| Formula | Symmetry | System | Method | Remark | Result |
|---|---|---|---|---|---|
| ordered Mg0.5Zn0.5Se | P-4m2, No. 115 | substitutional nickel impurity at the magnesium site, an ordered alloy, in the growth that favours it most, with chemical potentials relative to the elements of 0 eV for Ni and -2.2 eV for Mg | r²SCAN+rVV10 with HSE06 band edges | the defect may not keep this charge in a larger cell; not checked against measurements | formation energy with Fermi level at valence band top (charge +2) 0.66 eV |
| a free-standing (10-10) film of 6 cation layers cut from wurtzite (P63mc) AlN | - | 3×2 cell, bare, doped with 1 Ga for Al per 92 Å² cell, dopants in the second cation layer | r²SCAN+rVV10 | not checked against measurements | mean effective coordination number of Ga 4.0; mean bond length of Ga 1.947 Å; mean Bader charge of Ga 1.59 e; mean change in the bond vectors far from the dopants 0.00 Å |
| an N vacancy near the interface of SiO2 on the polar faces of Al0.25Ga0.75N | - | 5.9 Å into the Al0.25Ga0.75N from interface 2, the N face, (000-1), of Al0.25Ga0.75N against SiO2, total charge +1, reaction: the N vacancy + H2 → 2 H on its cations | r2SCAN meta-GGA | one path at one site in one model; the H2 is bound to the site; the start was held apart, and is no minimum; a doubtful saddle; no saddle lies above both ends; not checked against measurements | forward barrier 0.00 eV |
| α-cristobalite SiO2(101) with 4.9 single silanols per nm² | - | band of the antisymmetric C-H stretch of CH3 bonded to N (the higher in wavenumber of 2 such; 5 modes per cell) at the reacting site after the step Mg-O-H* + Hf(NMe2)4 → Mg-O-Hf(NMe2)3* + HNMe2 (earlier: MgCp2 binds at O-H and loses Cp as CpH, then H2O replaces the grafted group's Cp with OH, releasing CpH), 1.6 nm² cell | rev-vdW-DF2 | such values missed their lab check in r2SCAN+rVV10; the product may have lower forms | harmonic wavenumber (intensity-weighted mean) 2983 cm-1 |
| HfO2/SiO2 on Si0.75Ge0.25(001) strained to Si | - | Si atom (bonded to 1 H at 1.49 Å, 1 O at 1.68 Å, 1 Si at 2.34 Å and 1 Ge at 2.42 Å; bonded to the added H; 0.3 Å into the Si0.75Ge0.25 from the Si0.75Ge0.25/SiO2 interface at the channel's upper face) at an O vacancy with added H and OH (charge 0; 0.2 Å into the amorphous SiO2 from the Si0.75Ge0.25/SiO2 interface at the channel's upper face) in a stack | HSE06 ΔSCF | atoms' shifts narrowly missed their lab check; one small model of the interface; the alloy is an ordered stand-in; the frozen core made Si's shifts 12% too large in test molecules | core-level Si 2p binding-energy shift (relative to the mean line inside the Si0.75Ge0.25 without the defect) 1.25 eV |
| gas-phase silyl group transfer between MoOCl3 and Si2Cl6 producing MoO(SiCl3)Cl2 and SiCl4 | - | - | transition-state theory with Eckart tunneling on r²SCAN-D4//ωB97X-D3(BJ) | not checked against measurements | log10 of the rate constant in cm³ molecule⁻¹ s⁻¹ (100 °C, high-pressure limit) -41.1; log10 of the rate constant in cm³ molecule⁻¹ s⁻¹ (200 °C, high-pressure limit) -35.9; log10 of the rate constant in cm³ molecule⁻¹ s⁻¹ (300 °C, high-pressure limit) -32.4; log10 of the rate constant in cm³ molecule⁻¹ s⁻¹ (400 °C, high-pressure limit) -30.0 |
| amorphous In-Zn oxide (In:Zn = 5:1) | - | O atom (bonded to 4 In; 3.69 Å from the defect) at two interstitial H from a split H2 (charge 0; as one H on metal and a hydroxyl; the metals nearest to either H are In at 1.8 Å, Zn at 2.3 Å, In at 2.6 Å, In at 2.8 Å and In at 3.2 Å) | r2SCAN meta-GGA | not checked against measurements; a learned potential made the glass; with the core hole its sign may differ | initial-state O 1s binding-energy shift (relative to its element's mean in the defect-free film) -0.16 eV; initial-state O 1s binding-energy shift (relative to the same atom without the defect) 0.04 eV |
| wurtzite GaN | P6_3mc, No. 186 | substitutional manganese impurity at the gallium site, charge +1, spin 3/2, about Cs symmetry, nucleus: Ga with 4 N at 1.93 to 2.02 Å, 3.18 Å from the atom with the most spin | DD-PBE0 on HSE06 geometries | - | quadrupole coupling eQVzz/h of ⁶⁹Ga 22.3 MHz; net spin on the atom (in its Voronoi cell) 0.006 electrons |
| gaseous Cr(CO)5(NCMe) | - | name: (acetonitrile)pentacarbonylchromium | binary-encounter-Bethe (BEB) theory on Hartree-Fock orbitals with an ωB97M-V threshold | not checked against measurements; its ionization threshold is unsure | electron-impact ionization rate coefficient (Maxwellian electrons, kT = 2 eV) 9.9e-16 m³/s; electron-impact ionization rate coefficient (Maxwellian electrons, kT = 3 eV) 5.1e-15 m³/s; electron-impact ionization rate coefficient (Maxwellian electrons, kT = 5 eV) 2.6e-14 m³/s; electron-impact ionization rate coefficient (Maxwellian electrons, kT = 10 eV) 1.3e-13 m³/s |
| NiSi (MnP-type), (111) twin boundary, Ti on Ni site | - | one solute atom per 1.14 nm² | r2SCAN meta-GGA | not checked against measurements | segregation energy from a substitutional site in bulk NiSi (negative if bound) (most stable site) -1.51 eV |
| aqueous cleavage of the In-O bond of In(OH)2(H2O)-OSn(OH)3 (a cluster model of an oxide of In, Ga, Zn or Sn, such as IGZO or ITO) by HF2⁻ | - | 3 further explicit waters, etchant at 1 mol/L, a path on which the metal first binds the new group | PBE0-D3(BJ)/SMD//B3LYP-D4 | this method missed its lab check; includes the metal's uptake of water; the metal may hold too few waters; forms with a further bridge, which can be much lower, were left out | Gibbs energy of the reactant complex relative to the separated reactants (25 °C) -78.1 kJ/mol; Gibbs energy of the first transition state relative to the separated reactants (In-F forms and H transfer, 25 °C) -57.8 kJ/mol; Gibbs energy of the first intermediate relative to the separated reactants (with the bond whole and a new group other than water on the metal, 25 °C) -98.6 kJ/mol; Gibbs energy of the second transition state relative to the separated reactants (In-F forms and In-O breaks, 25 °C) -61.7 kJ/mol; Gibbs energy of the second intermediate relative to the separated reactants (with the bond whole and a new group other than water on the metal, 25 °C) -121.7 kJ/mol; Gibbs energy of the third transition state relative to the separated reactants (In-O breaks, 25 °C) -73.5 kJ/mol |
| Ga dangling bond with N_3 back-bonding and an added H, near the Si3N4/Al0.25Ga0.75N interface on the polar faces | - | 0.6 Å into the Al0.25Ga0.75N from interface 1, the metal face, (0001), of Al0.25Ga0.75N against Si3N4 | HSE06 hybrid DFT | one site in one model; shallow levels aren't counted; a lower structure may be missing; a form with H as a separate proton is probably lower | stable charge across the gap of Al0.25Ga0.75N 0.00 e |
| bare Rh(111) slab | - | Ti atom (in I3Ti; bonded to 3 I, and to 4 Rh of the surface) of reacted TiI4 (split into I3Ti (on Rh) and I (on Rh)), coverage 1.01 per nm² | RPBE ΔSCF on r²SCAN+rVV10 geometries | not checked against measurements; other products may be lower; less sure for a transition metal in a compound | core-level Ti 2p3/2 binding-energy shift (relative to Ti bonded to 4 I in gaseous titanium tetraiodide, after adding the adsorbate-free surface's work function) -3.43 eV |
| wurtzite Al0.75Sc0.25N with oxygen substituted on 6.25% of anion sites and a compensating cation-vacancy concentration of 2.08% of cation sites | - | (0001) film at -3% biaxial strain, one quasi-random Al35Sc12N45O3 cell, lowest unconstrained path found for polarization reversal in 48 formula units | GGA-PBEsol | not checked against measurements | switching barrier 76.8 meV per formula unit |
| a-InGaZnO (In:Ga:Zn = 2:3:1) | - | O atom (neighbours Ga at 1.81 Å (which has 4 O), Ga at 1.97 Å (6 O), In at 2.16 Å (6 O)), defect-free, quenched sample 4 | r²SCAN ΔSCF | not checked against measurements; a learned potential made the glass | core-level O 1s binding-energy shift (relative to its element's mean in the defect-free film) -0.48 eV |
| SiO2 on Si3N4 | - | O vacancy (charge +2; 5.1 Å into the amorphous SiO2 from the interface; nearest its centre are O at 2.2 Å, O at 2.4 Å and Si at 2.5 Å) in a stack | PBEsol on HSE06 geometries | atoms' shifts narrowly missed their lab check; one small model of the interface | initial-state O 1s binding-energy shift caused by the defect (one atom 3.7 Å from the defect's centre) 0.77 eV; initial-state Si 2p binding-energy shift caused by the defect (one atom 3.8 Å from the defect's centre) 1.99 eV; initial-state O 1s binding-energy shift caused by the defect (one atom 3.8 Å from the defect's centre) 0.99 eV; initial-state O 1s binding-energy shift caused by the defect (one atom 4.0 Å from the defect's centre) 0.92 eV; initial-state Si 2p binding-energy shift caused by the defect (one atom 4.1 Å from the defect's centre) 1.35 eV |
| molybdenum carbide (MoC) | P-6m2, No. 187 | solute Os atoms, rich limits set by the pure elements or spontaneous vacancies, ignoring other compounds | RPBE on r²SCAN geometries | not checked against measurements | equilibrium activation energy of diffusion as an interstitial, from its most stable site (Mo-rich) 10.02 eV; equilibrium activation energy of diffusion as an interstitial, from its most stable site (C-rich) 10.39 eV |
| gas-phase reaction YCl3(py) → YCl3 + pyridine | - | py: pyridine | a collision-limit estimate on PBE0-D3(BJ) | not checked against measurements | log10 of an upper bound on the high-pressure rate constant in s⁻¹ (200 °C) 0.8 |
| cubic Y2O3 | Ia-3, No. 206 | defect pair of a substitutional nitrogen impurity at the oxygen site and a substitutional germanium impurity at the yttrium site, charge -1, spin 1/2, on the Y site with 6 O at a mean 2.28 Å, about C1 symmetry, nucleus: N with 1 Ge at 1.82 Å and 3 Y at 2.30 to 2.41 Å, part of the defect, 1.82 Å from the atom with the most spin | PBEsol on HSE06 geometries | this charge is never the stable one | isotropic ¹⁴N hyperfine coupling a 23.5 MHz; axial ¹⁴N hyperfine coupling b (A∥ = a + 2b) 7.74 MHz; quadrupole coupling eQVzz/h of ¹⁴N 2.05 MHz; net spin on the atom (in its Voronoi cell) 0.159 electrons |
| gaseous MeCpH | - | name: 1-methylcyclopentadiene | binary-encounter-Bethe (BEB) theory on G0W0 levels//ωB97X-D3(BJ) | this method missed its lab check | peak total electron-impact ionization cross section 15.5 Å² |
| clean InP(110) | - | reaction AsH2C(CH3)3(g) → AsHC(CH3)3* + H* (dissociative adsorption; AsHC(CH3)3 goes to the In atom and H to the P atom) at two top atoms that face each other across a trough (bare In and bare P), 1.47 nm² cell | r²SCAN+rVV10 | - | length of the new As-In bond in the product 2.64 Å; length of the new H-P bond in the product 1.42 Å |
| a-InGaZnO (In:Ga:Zn = 3:1:2) | - | O atom (bonded to 3 In and 1 Zn; to 4 In and 1 Zn without the defect; 3.67 Å from the defect) at interstitial H (charge +1; as a hydroxyl; nearest metals Ga at 2.3 Å, In at 2.7 Å, In at 2.7 Å, In at 2.9 Å and In at 2.9 Å) | HSE06 on r²SCAN geometries | such values missed their lab check; a learned potential made the glass; includes a lasting rearrangement of the glass | quadrupole coupling C_Q of ¹⁷O 2.61 MHz |
| SiH3CH3 adsorbed on Ru/Si-terminated CsCl-type RuSi(110) precovered with 8.2 CH3 per nm² | - | 0.97 nm² cell | rev-vdW-DF2 | the surface itself rearranges; the layer rearranges into a higher form than its reference, and a lower one may exist | shortest bond from adsorbate Si to surface Ru 2.44 Å; shortest bond from adsorbate Si to surface Si 2.86 Å; shortest bond from adsorbate H to surface Ru 1.67 Å; longest C-H bond length within the adsorbate 1.10 Å; C-Si bond length within the adsorbate 1.89 Å; longest Si-H bond length within the adsorbate 1.75 Å |
| Mo in place of one Ti atom 4.5 Å below the Si-terminated C49-TiSi2(021) surface | - | axes a < c < b | RPBE on rescaled rev-vdW-DF2 geometries | the same calculation in rev-vdW-DF2 missed its lab check on pure metals; the real surface would probably be partly covered by its own adatoms | substitution energy (Mo taken from solid Mo, Ti returned to solid Ti) 0.94 eV |